Computed values

In5P2Sb3 (space group Imm2) by PET-MAD-S 1.6 (machine-learned potential) → bulk modulus 50 GPa
MgTe (space group Fm-3m), (110) surface, 12.5 Å film by PBEsol+D3(BJ) → electron affinity 4.21 eV
MgCdI4 (space group C2/m), sheet, 4 layers by DFT (LDA) → electron affinity 4.34 eV
Sn2SSe(11-20) slab (space group R-3m), 4.1 Å thin film by DFT-HSE06 → electron affinity 3.43 eV
SrAuSi3(100) slab (space group I4mm), 4.4 Å thin film by r²SCAN+D3(BJ) → density of states within about 0.2 eV of the Fermi level 0.481 states/eV per atom
W3Mo(0001) slab (space group R-3m), 5.5 Å thin film by DFT-PBEsol (remark: doubtful: it includes the strain energy of another functional's geometry) → surface energy 3.72 J/m2
Cd4Ca4As3PCl4 (space group P-6m2) by revPBE (remark: doubtful: the gap is so narrow that the bands may be crossed or inverted) → theoretical band gap 0.13 eV
Cd3Mg2ZnS4Se2 (space group P3m1) by DFT-PBE → formation energy -0.89 eV/atom